bare CoSi2(111) slab whose topmost trilayer is Si–Co–Si, surface Co atom (bonded to H and 7 Si; 0.6 Å below the adsorbate-free surface's top heavy atom) beside reacted SiH3(NiPr2) (split into C6H16NSi (on Co and Si) and H (on Co and Si)), surface coverage 0.91 nm⁻²
functional: PBEsol ΔSCF on r2SCAN+rVV10 geometries
remark: its lab check passed, but had no case like this; other products may be lower
Co 2p3/2 relative binding energy (substrate line set to zero): -0.07 eV

Co(0001) (clean surface), surface Co atom (bonded to 9 Co, and to I of the adsorbate; 0.1 Å above the adsorbate-free surface's top heavy atom; one of 3 alike) beside reacted EtI (split into C2H5 (on Co) and I (on Co)), surface coverage 1.19 nm⁻²
functional: r2SCAN ΔSCF on r2SCAN+rVV10 geometries
remark: its lab check passed, but had no case like this; other products may be lower; about the mean of a spin-split line
Co 2p3/2 relative binding energy (substrate line set to zero): -0.15 eV
initial-state contribution to the Co 2p3/2 core-level shift relative to the substrate peak: -0.18 eV
relaxation contribution to the Co 2p3/2 chemical shift with respect to the substrate peak: 0.03 eV